1. wurtzite GaN (space group P63mc), Mn on Ga's site next to Sc on Ga's site, charge 0, spin 2, about Cs symmetry, nucleus: Mn with 4 N at 1.92 to 2.04 Å, part of the defect and with the most spin: HSE06 (remark: transition-metal guests' couplings missed their lab check; the orbital term is left out, and may be large) isotropic ⁵⁵Mn hyperfine coupling a -98.2 MHz, axial ⁵⁵Mn hyperfine coupling b (A∥ = a + 2b) 21.8 MHz